transition-state theory on optB88-vdW//r²SCAN+rVV10 (no better than guessing on published processes) gives the initial uptake of MoCl5 after the inhibitor pinacolborane (100 Pa; a full layer wherever it stays) on clean Mo(110) compared with amorphous SiO₂ with an OH density of 4.1 nm⁻² (precursor at 10 Pa) (remark: r2SCAN+rVV10 missed its lab check on sticking probabilities; first steps on ideal surfaces, not a film's selectivity; one patch of a glass that a learned potential made; the slab has a lower form; this approach missed its lab check on selectivity; uptake on Mo(110) is rough; uptake on SiO2 is rough) a log10 of the uptake rate on Mo(110) over that on SiO2 (250 °C) of 0.0.